Computed values

[DFT (PBEsol)] Al1 As1 Ga1 P1 [Pmm2]: lowest zone-center optical phonon frequency (negative if imaginary) = 92.82 cm^-1, average high-frequency dielectric constant = 10.42, directionally averaged long-wavelength refractive index = 3.227
[r²SCAN+D3(BJ)] carbon dioxide-III [Cmce]: lowest zone-center optical phonon frequency (negative if imaginary) = 61.16 cm^-1
[PET-OMat-S (machine-learned potential)] As1 C2 Ga1 V4 [P-6m2]: lowest zone-center optical phonon frequency (negative if imaginary) = 111.2 cm^-1
[DFT (PBEsol)] rock salt thallium monochloride, +2% biaxial strain in the (110) plane: lowest zone-center optical phonon frequency (negative if imaginary) = 59.17 cm^-1, average high-frequency dielectric constant = 4.564, directionally averaged long-wavelength refractive index = 2.136; vs experimental value: unstrained TlCl (Pm-3m): electronic permittivity = 5.1 (table mostly at 300 K); unstrained TlCl (cubic, Pm-3m): refractive index = 2.247 (at 589 nm)
[PET-MAD-S 1.6 (machine-learned potential)] Ag5HCl4 [I4/mmm]: lowest zone-center optical phonon frequency (negative if imaginary) = -304.1 cm^-1
[DFT (PBEsol)] Ag1 Au1 Cu6 Zn4 [I4/mmm]: lowest zone-center optical phonon frequency (negative if imaginary) = 33.84 cm^-1
[DFT (PBEsol)] Cl5 Cs2 In1 [P4/mmm]: lowest zone-center optical phonon frequency (negative if imaginary) = 36.55 cm^-1, average high-frequency dielectric constant = 2.751, directionally averaged long-wavelength refractive index = 1.659
[PET-OMat-S (machine-learned potential)] As2 Sc3 Se1 [P6₃/mmc]: lowest zone-center optical phonon frequency (negative if imaginary) = 56.96 cm^-1